Calculated properties

Calculations on a surface F atom (bonded to Ga; level with the surface's top heavy atom; one of 3 alike) of F-covered GaN(0001) (3 F per 4 topmost Ga) with r2SCAN ΔSCF on r2SCAN+rVV10 geometries (remark: its lab check passed, but had no case like this; the slab has an unscreened polarization field) yield a F 1s binding energy (referenced to the vacuum level, calibrated to one measured line) of 690.47 eV.

With HSE06-D3//r2SCAN+rVV10, we obtain for the SiCl4 + bare diamond(100)-(2×1) symmetric-dimer system (coverage 0.99 per nm², reacted: split into SiCl3 (on C) and Cl (on C), 1 Si-Cl bond opened) (remark: the same calculation in r2SCAN+rVV10 missed its lab check; other products may be lower) a reaction energy for chemisorption from the gas, with reaction at the surface (negative = exothermic) of -2.19 eV.

Calculations on thermal ALD of Mo on Mo(110) from MoO2I2, then SiH4 (doses: 10 Pa for 2 s then 100 Pa for 10 s, with 5 s purges) with a mean-field microkinetic model on r2SCAN+rVV10//rev-vdW-DF2 (worse than guessing on published processes) (remark: this model missed its lab check; saturation is unsure, as dense layers rebuild the surface; no growth of Mo, with solid Si favoured; that may be false, as this functional puts deposition too far uphill) yield a net growth per cycle (GPC) of Mo at 100 °C of 0.00 atoms/nm², a net growth per cycle (GPC) of Mo at 200 °C of 0.00 atoms/nm², a net growth per cycle (GPC) of Mo at 300 °C of 0.00 atoms/nm² and a net growth per cycle (GPC) of Mo at 400 °C of 0.00 atoms/nm².

With optB88-vdW//rev-vdW-DF2, we obtain for the reaction CpH* → (Cp)* + H* on Ru(10-15) (remark: not checked against measurements) a surface reaction energy ΔE, each adsorbate in its own cell of -0.41 eV.

Calculations on an O atom (bonded to 1 In, 1 Ga and 1 Zn; 3.53 Å from the defect) at an O vacancy (charge 0; the missing O was bonded to 1 Ga and 2 Zn; nearest metals Zn at 1.8 Å, Zn at 2.4 Å, Ga at 3.5 Å, Zn at 3.6 Å and Zn at 3.6 Å) in amorphous InGaZnO4 with HSE06 on r2SCAN geometries (remark: such values missed their lab check; a learned potential made the glass; it may ionize in a larger cell; includes a lasting rearrangement of the glass) yield a NQCC C_Q for ¹⁷O of 5.28 MHz.

With r2SCAN-D4//ωB97X-D3(BJ), we obtain for dissociative electron attachment to gas-phase SiF2(NCO) yielding SiF(NCO)⁻ + F (remark: not checked against measurements) a 0 K thermochemical limit for the reaction of 3.96 eV.

Calculations on a lone Ru adatom on the Co-alloyed Cu(100) surface, with Co in 25% of top-layer sites with r2SCAN+rVV10 (remark: this method missed its lab check on metal adatoms; the added element's arrangement is assumed) yield a ΔE_ads from the free atom (negative = exothermic) of -4.323 eV.

Calculations on gaseous YCl⁺ (doublet, cation of: yttrium monochloride) with ωB97X-D3(BJ) yield a ZPE correction of 0.028 eV and a harmonic frequency ω_e of 452 cm⁻¹.

Calculations on an isolated Mo adatom on single-layer WS2 with transition-state theory on r2SCAN+rVV10 (remark: this method missed its lab check on barriers; functionals disagree on its spin) yield a per-path rate constant for hopping in the lowest-barrier direction at 25 °C of 8.4e+10 s⁻¹.

Calculations on a single Ni adatom on Si(111), with one H on each top Si atom with rev-vdW-DF2 (remark: the same calculation in r2SCAN+rVV10 missed its lab check on metal adatoms; the adatom is metastable, as it's lower once it enters or rearranges the surface; it lies within the top layers, so is no ordinary adatom; the program warned about an electronic state) yield a ΔE_ads from the free atom (negative = exothermic) of -4.002 eV.

With ωB97M-V/SMD//B3LYP-D4, we obtain for Hf–N bond cleavage in Hf(OH)3-NHHf(OH)3 (a cluster model of the oxidized hafnium nitride surface) by F⁻ in aqueous solution (3 additional explicit waters, etchant concentration 1 mol/L, via initial coordination of the entering group to the metal) (remark: this method missed its lab check; includes the metal's uptake of water; the metal may hold too few waters; forms with a further bridge, which can be much lower, were left out) a G_rel of the reactant complex (RC) at 25 °C, with the infinitely separated reactants set to zero of -133.8 kJ/mol, a first transition-state free energy with respect to infinitely separated reactants (hafnium–fluorine bond formation and hydrogen transfer, 25 °C) of -125.9 kJ/mol, a relative Gibbs energy ΔG of the intermediate (bond uncleaved, incoming non-water group bound to the metal, 25 °C, separated reactants as zero) of -198.4 kJ/mol, a Gibbs energy at 25 °C of the second transition state, where the hafnium–nitrogen bond breaks, referenced to infinitely separated reactants of -111.5 kJ/mol and a ΔG of the product complex vs. separated reactants (25 °C) of -221.7 kJ/mol.

Calculations on a C atom (in C12H34HfN4; bonded to 3 H and N; C-N 1.45 Å) of reacted Hf(NEtMe)4 (turned into C12H34HfN4 (with H2 from the slab, on O)) on α-cristobalite SiO2(101) with 4.9 Q³ silanols/nm² (at a coverage of 0.61/nm²) with r2SCAN ΔSCF on r2SCAN+rVV10 geometries (remark: its lab check passed, but had no case like this; other products may be lower) yield a C 1s core-level binding energy (CLBE, from the surface's pre-adsorption vacuum level, aligned to one measured peak) of 292.11 eV.